DFT results

tetragonal YRhSi (P4/nmm) by r2SCAN (remark: without LO-TO splitting) => highest optical phonon frequency at Γ 339 cm^-1
tetragonal LiBSnO4 (I-4) by optPBE-vdW (remark: without LO-TO splitting) => highest optical phonon frequency at Γ 873 cm^-1
rhombohedral ordered Mg0.4Cd0.6S0.2Se0.8 (R3m), biaxial ε∥ = +1.5%, (0001) plane by PBEsol (remark: without LO-TO splitting) => highest optical phonon frequency at Γ 314 cm^-1
tetragonal ordered Sc0.5Al0.5N (P4/mmm), biaxial ε∥ = +1.2%, (001) plane by r2SCAN (remark: without LO-TO splitting) => highest optical phonon frequency at Γ 663 cm^-1
BaAl2Te4 (I422) by PBEsol (remark: without LO-TO splitting) => highest optical phonon frequency at Γ 343 cm^-1
trigonal InAl2PAs2 (P3m1) by PBEsol (remark: without LO-TO splitting) => highest optical phonon frequency at Γ 413 cm^-1
Na2GeN2 (I4/mmm) by r2SCAN (remark: without LO-TO splitting) => highest optical phonon frequency at Γ 979 cm^-1
rhombohedral Ta2W4Mo (R-3m), -0.8% uniaxial deformation along [0001] by PBEsol (remark: without LO-TO splitting) => highest optical phonon frequency at Γ 238 cm^-1
GeSi10C (P3m1), +1.5% biaxial strain in the (11-20) plane by GFN1-xTB (tight binding) (remark: without LO-TO splitting) => highest optical phonon frequency at Γ 634 cm^-1
V3Mo2 (R-3m), at 12 GPa by HSE06 (remark: without LO-TO splitting) => highest optical phonon frequency at Γ 307 cm^-1
tetragonal Rh2AgIn (P4/mmm) by PBEsol (remark: without LO-TO splitting) => highest optical phonon frequency at Γ 204 cm^-1
trigonal NiSe2 (P-3m1) by rVV10 (remark: without LO-TO splitting) => highest optical phonon frequency at Γ 246 cm^-1